Calculated properties

Crystal & System & Theory & Remark & Quadrupole coupling C_Q of ¹⁷O [MHz] & Field-gradient asymmetry η \\
\hline
amorphous form of InGaZnO$_4$ & O atom (bonded to 2 In and 1 Ga; 3.15 Å from the defect) at an O vacancy (charge 0; the missing O was bonded to 2 In and 1 Ga; nearest metals In at 1.4 Å, Ga at 1.7 Å, In at 2.2 Å, Ga at 3.7 Å and Ga at 3.7 Å) & DFT (r2SCAN) & such values missed their lab check; a learned potential made the glass & 2.49 & 0.14 \\